Simulation summary

Compound & Space group & Method & Mean atomic volume [A^3/atom] \\
\hline
Pb$_4$Se$_3$Te$_3$Zn$_2$ & Cm & LDA & 28.5 \\
Ga$_3$InP$_2$Sb$_2$ & P$\bar{4}$m2 & r2SCAN & 25.8 \\